Simulation summary

Compound & Symmetry & System & Method & Result \\
\hline
PdNi2Ir3Sc6 & Cmmm, #65 & - & r2SCAN meta-GGA & DOS near EF (about ±0.4 eV) 0.503 states/eV per atom; highest zone-center phonon frequency of the computed cell 327.4 cm⁻¹; enthalpy of mixing ΔH_mix from the P4/mmm end members Sc2IrPd and Sc2IrNi 6.768 meV per atom \\
ordered BeS0.5Te0.5 & I-42d, #122 & (001) biaxial strain, ε = +3.6% & DFT (PBEsol) & low-frequency dielectric constant 8.7 \\
NiSrSi & P4/nmm, #129 & - & HSE12s & atomic volume 24.0 A^3/atom \\
ordered AgInTe0.5Se1.5 & C2, #5 & - & r2SCAN meta-GGA & CBM effective mass 0.06 m₀ \\